With r2SCAN+rVV10//rev-vdW-DF2, we obtain for the reaction Ru(MeCp)* + O* → Ru(cyclo[C(CH2)CHCHCHCH])* + OH* on Ru(0001) (remark: this method puts whole depositions too far uphill) a ΔE_r (each adsorbed species calculated separately) of 0.60 eV.
With optB88-vdW//rev-vdW-DF2, we obtain for the dissociation of adsorbed CHC(CH)N into adsorbed CHCCH and N on Mo(111) (remark: not checked against measurements) a ΔE_r (each adsorbed species calculated separately) of -0.62 eV.